Calculated properties

Crystal  Symmetry  Theory  Result
tetragonal Sn3Ir4Sr2Sb  P-4m2  r²SCAN  unscreened intraband plasma energy 3.42 eV; unscreened plasma energy (minimum over polarisation directions) 2.01 eV; ħω of the lowest plasmon 13.49 eV; localised surface plasmon Q factor (−ε1/ε2) for 633 nm light 0.53; solar absorptance at zero transmittance 41 %; luminous transmittance of a 10 nm thick film 35 %
Ta3CoAl2C  Fd-3m  r²SCAN  bare plasma frequency ωpl 2.37 eV; root-mean-square Fermi velocity 2.88 ×10⁵ m/s; electrical resistivity times electron MFP 27.7 ×10⁻¹⁶ Ω m²